First-principles data

[r2SCAN+U] Ti2Si2O7 (C2/c): bulk modulus B = 174 GPa